DFT results

Within r2SCAN+rVV10, InSe3Sn in P-1 is found to have a bulk elastic modulus of 28 GPa. HfZrPd2Sn2 in Pm was studied in r2SCAN, where its electron effective mass equals 0.57 m0. MgTi4Se8 in R-3m was studied in r2SCAN, where its formation energy per atom equals -1.33 eV per atom. TlMnF3 in Pm-3m was studied in r2SCAN+U, where its electron effective mass equals 0.49 m0. Within r2SCAN, Ni5Pt4Cu in C2/m is found to have a modulus of elasticity in shear of 87.4 GPa, a Young's modulus of elasticity of 231 GPa, a Poisson's ratio σ of 0.32, a crystal density of 14.8 g/cc, a bulk modulus B of 220 GPa and an elastic anisotropy index Aᵁ of 0.75. Within r2SCAN, MgO3Pt in R3c is found to have a modulus of elasticity in shear of 95.3 GPa, a Young's modulus of elasticity of 247 GPa, a Poisson's ratio σ of 0.30, a crystal density of 8.46 g/cc, a bulk modulus B of 201 GPa and an elastic anisotropy index Aᵁ of 0.68. Within r2SCAN, AlPd5Se in P4/mmm is found to have an average partial charge on palladium by Bader partitioning of -0.31 e, an average partial charge on aluminum by Bader partitioning of 1.79 e and an average partial charge on selenium by Bader partitioning of -0.24 e. AlCaHSi in P3m1 was studied in r2SCAN, where its r2SCAN band gap before spin-orbit correction equals 0.64 eV. Sr2ZnSnO5 in Cmc21 was studied in r2SCAN, where its electron effective mass for density of states calculations equals 0.33 m0, its effective density of states at the conduction band edge at 300 K equals 4.8e+18 cm⁻³, its energy separation between the two lowest conduction bands equals 1.19 eV, its mh* equals 3.0 m0, its hole density-of-states effective mass equals 4.9 m0 and its valence band effective density of states Nv at 300 K equals 2.7e+20 cm⁻³. Ga2SY4 in C2/m was studied in r2SCAN, where its plasma frequency equals 1.92 eV, its square root of the mean-square Fermi velocity equals 2.74 ×10⁵ m/s, its figure of merit ρ0λ equals 39.3 ×10⁻¹⁶ Ω m², its minimum plasma energy ħω_p equals 1.16 eV, its ωp,max equals 2.63 eV and its electrical resistivity times electron mean free path (ρ·λ) for transport along the best axis equals 21.9 ×10⁻¹⁶ Ω m². Within r2SCAN+rVV10, Ac2CeRb3Te6 in C2/m is found to have a cerium site moment of 1.05 Bohr magnetons. Within r2SCAN, Ga3NiRh2Zr3 in P-62m is found to have an Im ε_inter at ħω = 3 eV of 16 and an Im ε_inter at ħω = 5 eV of 12.